First-principles data

## intermetallic HfGaAl2 (space group I4/mmm), Si_{Al}, site fraction 1/18
DFT (r2SCAN) results
lattice constant a: 3.880 Å
lattice constant c: 8.974 Å
mean distance from the doped site to its 12 nearest neighbours: 2.900 Å
change in volume per atom: -0.657 %

## Si2CN4 (space group Pc), Cr_{Si}, site fraction 1/8
hybrid DFT (HSE06) results
lattice constant a: 7.347 Å
lattice constant b: 5.504 Å
lattice constant c: 4.881 Å
mean distance from the doped site to its 4 nearest neighbours: 1.825 Å
change in volume per atom: 0.518 %

## Hf2MnIr (space group P4/mmm), Ni substituting for Ir, 1 in 8
DFT (r2SCAN) results
lattice constant a: 3.198 Å
lattice constant c: 6.376 Å
mean distance from the doped site to its 8 nearest neighbours: 2.787 Å
change in volume per atom: -0.474 %

## hafnon (HfSiO4), Ge_{Si}, site fraction 1/8
DFT (r2SCAN) results
lattice constant a: 6.593 Å
lattice constant c: 6.007 Å
mean distance from the doped site to its 4 nearest neighbours: 1.730 Å
change in volume per atom: 0.950 %

## Bi2CuO4 (space group P4/ncc)
DFT (r2SCAN) results
remark: not the ground state
lattice constant a: 8.497 Å
lattice constant c: 5.848 Å
measured: a = 8.511, c = 5.823 Å (kusachiite)

## η-Fe5Si3, Nb_{Si}, site fraction 1/12
DFT (r2SCAN) results
remark: doubtful: the cells may differ in a second way, such as a distortion that only some of them made, so their differences needn't come from the stated change
lattice constant a: 6.768 Å
lattice constant c: 4.687 Å
mean distance from the doped site to its 11 nearest neighbours: 2.576 Å
change in volume per atom: 2.856 %

## CuBSe2 (space group C2/m), I substituting for Se (3-fold site), 1 in 16
DFT (r2SCAN) results
lattice constant a: 10.13 Å
lattice constant b: 7.370 Å
lattice constant c: 4.083 Å
mean distance from the doped site to its nearest neighbour: 2.324 Å
change in volume per atom: 2.069 %

## SnZnCrSe4 (space group Imma), Ga substituting for Sn, 1 in 4
DFT (r2SCAN) results
lattice constant a: 7.662 Å
lattice constant b: 7.651 Å
lattice constant c: 10.88 Å
mean distance from the doped site to its 6 nearest neighbours: 2.598 Å
change in volume per atom: -2.220 %